Calculated properties

gallium zinc oxide (amorphous, 5 Ga per 1 Zn), Zn atom (bonded to 4 O; to 6 O without the defect; 2.75 Å from the defect) at an O vacancy holding one H (charge +1; as H on metal; the missing O was bonded to 3 Ga and 1 Zn; nearest metals Ga at 1.7 Å, Ga at 2.1 Å, Ga at 2.3 Å, Zn at 2.8 Å and Ga at 3.5 Å) by r2SCAN (remark: such values missed their lab check; a learned potential made the glass) -> zinc-67 quadrupolar coupling C_Q 28.1 MHz, quadrupolar asymmetry parameter η_Q 0.48
amorphous InGaZnO_x (In/Ga/Zn molar ratio 1/1/4), Zn atom (bonded to 4 O; to 5 O without the defect; 2.48 Å from the defect) at an O vacancy (charge +2; the missing O was bonded to 1 Ga and 3 Zn; nearest metals Ga at 1.8 Å, Zn at 2.0 Å, Zn at 2.3 Å, Zn at 2.5 Å and Ga at 2.9 Å) by LAK on r²SCAN geometries (remark: such values missed their lab check; a learned potential made the glass; the sign means little, as η is near 1) -> zinc-67 quadrupolar coupling C_Q 23.1 MHz
gallium zinc oxide (amorphous, 2 Ga per 1 Zn), Zn atom (bonded to 4 O; 2.51 Å from the defect) at interstitial H (charge +1; as a hydroxyl; nearest metals Ga at 2.3 Å, Zn at 2.5 Å, Zn at 2.5 Å, Ga at 2.9 Å and Ga at 3.1 Å) by r2SCAN (remark: such values missed their lab check; a learned potential made the glass) -> zinc-67 quadrupolar coupling C_Q 15.6 MHz, quadrupolar asymmetry parameter η_Q 0.73
amorphous InGaZnO_x (In/Ga/Zn molar ratio 2/3/1), Zn atom (bonded to 4 O at 1.88 to 2.08 Å), pristine, quenched model 8 by LAK on r²SCAN geometries (remark: such values missed their lab check; a learned potential made the glass) -> zinc-67 quadrupolar coupling C_Q 23.6 MHz